DFT results

| compound | space group | system | functional | result | experimental value |
|---|---|---|---|---|---|
| Sr4SnGeO8 | C2/m, no. 12 | - | DFT-HSE06 | calculated direct band gap 4.553 eV | - |
| CdIn2S4 | I-42m, no. 121 | [001], [100] shear strain component = +4.5% | DFT-PBEsol | calculated band gap Eg 1.21 eV | unstrained CdIn2S4 (spinel, Fd-3m): band gap 2.28 eV (300 K, indirect, allowed, optical) |